DFT results

1. PbSnTl2Se3 (No. 8), on the lattice of Tl2SnPbS3: r²SCAN mean NN distance 2.838 Å, mean radius of the first coordination shell around the selenium site 2.966 Å
2. Pd5ScSb (No. 123), on the lattice of ScPd5As: r²SCAN mean NN distance 2.626 Å, mean Sb-site bond distance (CN = 8) 2.581 Å
3. WMo3S8 (P-6m2), +2.25% shear strain between [1-100] and [0001]: r2SCAN+D3(BJ) mean NN distance 2.400 Å, shortest S nearest-neighbour distance 2.399 Å, d_max from S to its first coordination shell 2.406 Å
4. TeS2 (R-3m), -3% biaxial strain in the (0001) plane, other dimensions held: HSE06+D3 mean NN distance 2.628 Å, shortest S nearest-neighbour distance 2.628 Å, d_max from S to its first coordination shell 2.628 Å
5. RhNiHg2 (P4/mmm), on the lattice of RhNiZn2: r²SCAN mean NN distance 2.534 Å, mean Hg-site bond distance (CN = 8) 2.534 Å
6. AlGa2In2P5 (No. 119), on the lattice of In2Ga2AlAs5: r²SCAN mean NN distance 2.504 Å, mean P-site bond distance (CN = 4) 2.534 Å
7. ZnCd3Se3Te (No. 8), +1.5% uniaxial strain along [100], other dimensions held: HSE06 mean NN distance 2.611 Å, shortest Te nearest-neighbour distance 2.659 Å, d_max from Te to its first coordination shell 2.825 Å
8. CaHgCl2 (R-3m), +3.38% shear strain between [0001] and [11-20]: r²SCAN mean NN distance 3.025 Å, shortest Cl nearest-neighbour distance 2.738 Å, d_max from Cl to its first coordination shell 2.740 Å
9. AlV3 (No. 123), -2.4% biaxial strain in the (100) plane, other dimensions held: r²SCAN mean NN distance 2.543 Å, shortest Al nearest-neighbour distance 2.643 Å, d_max from Al to its first coordination shell 3.067 Å
10. In2Sc2YN5 (No. 166), -2.25% biaxial strain in the (0001) plane, other dimensions held: r²SCAN mean NN distance 2.278 Å, shortest Sc nearest-neighbour distance 2.240 Å, d_max from Sc to its first coordination shell 2.268 Å
11. In2AlMg (No. 22): r²SCAN (remark: doubtful: the k-mesh, or the interpolation on it, may be too coarse) mean NN distance 3.062 Å
12. Ni2CaP2 (No. 69), on the lattice of SmNi2P2: PBEsol mean NN distance 2.407 Å, mean Ca-site bond distance (CN = 16) 3.009 Å
13. ZrTiS4 (P-3m1), -2.25% biaxial strain in the (0001) plane, other dimensions held: r2SCAN+D3(BJ) mean NN distance 2.475 Å, shortest Ti nearest-neighbour distance 2.430 Å, d_max from Ti to its first coordination shell 2.430 Å
14. Na3In2GaO6 (C2/m), on the lattice of Ag3In2GaO6: r²SCAN mean NN distance 2.060 Å, mean Na-site bond distance (CN = 2) 2.072 Å
15. SrCaNI (P-3m1), -1.5% biaxial strain in the (0001) plane, other dimensions held: r²SCAN mean NN distance 2.733 Å, shortest Sr nearest-neighbour distance 2.596 Å, d_max from Sr to its first coordination shell 2.596 Å
16. HgCd4SSe4 (No. 160), +1.6% biaxial strain in the (0001) plane, other dimensions held: HSE06 mean NN distance 2.655 Å, shortest Cd nearest-neighbour distance 2.572 Å, d_max from Cd to its first coordination shell 2.683 Å
17. CuAu2 (C2/m), on the lattice of PdAu2: r²SCAN mean NN distance 2.769 Å, mean Cu-site bond distance (CN = 12) 2.854 Å
18. Th2NiMgN4 (No. 25), +1.5% shear strain between [001] and [100]: r²SCAN mean NN distance 2.184 Å, shortest Th nearest-neighbour distance 2.282 Å, d_max from Th to its first coordination shell 2.782 Å
19. Ni2Ru2Mo (No. 107), +4.5% shear strain between [001] and [110]: r²SCAN mean NN distance 2.528 Å, shortest Ru nearest-neighbour distance 2.506 Å, d_max from Ru to its first coordination shell 2.813 Å
20. Au2CaTe2 (No. 164), on the lattice of SrAu2Te2: r2SCAN+D3(BJ) mean NN distance 2.820 Å, mean Ca-site bond distance (CN = 12) 3.333 Å
21. ordered In1.5Al0.5S3 (No. 8), +2.4% shear strain between [100] and [010]: r2SCAN+D3(BJ) (remark: doubtful: the cells may differ in a second way, such as a distortion that only some of them made, so their differences needn't come from the stated change) mean NN distance 2.425 Å, shortest In nearest-neighbour distance 2.482 Å, d_max from In to its first coordination shell 2.909 Å
22. Ru3Ni2 (No. 166), on the lattice of Ni2Cu3: r²SCAN mean NN distance 2.479 Å, mean Ru-site bond distance (CN = 12) 2.499 Å
23. Sr4Sb2O (No. 107), +2.4% biaxial strain in the (001) plane, other dimensions held: r²SCAN mean NN distance 2.894 Å, shortest Sr nearest-neighbour distance 2.550 Å, d_max from Sr to its first coordination shell 3.926 Å
24. Li2SiSSe2 (No. 44), on the lattice of Li2GeSSe2: HSE06 mean NN distance 2.329 Å, mean Si-site bond distance (CN = 4) 2.266 Å